Calculated properties

formula & space group & theory & heat of formation [eV atom⁻¹] \\
\hline
orthorhombic CuTiVS$_{4}$ & Pmma, #51 & DFT (r2SCAN) & -1.20 \\
RbNi9CuZn8Te2 & I-4m2 & DFT (r2SCAN) & -0.27 \\
triclinic Sr$_{23}$AgW$_{7}$TcO$_{48}$ & P-1, #2 & r2SCANh & -2.85 \\
ZnBe2O3 & Cmc21 & DFT (r2SCAN) & -2.51 \\